DFT results

HSE06+D3(BJ) predicts that VNbMgO2F8 (Cm, No. 8) (uniaxial [100] strain of +1.2%) has a calculated smallest direct gap of 4.795 eV, an energy relative to the unstrained cell of 0.321 meV/atom and a uniaxial stress, positive in tension of 0.567 GPa.
HSE06+D3(BJ) predicts that BiSbOS2 (P4/nmm, No. 129) (+1.5% (001) biaxial strain) has a calculated smallest direct gap of 0.611 eV.
r²SCAN+D3(BJ) predicts that BaScGeF (P4/nmm) (+2% biaxial strain in the (110) plane) has a calculated smallest direct gap of 0.916 eV.
DFT (r2SCAN) predicts that cubic Sr2Si (Fm-3m, No. 225) (+1.6% (001) biaxial strain) has a calculated smallest direct gap of 0.509 eV.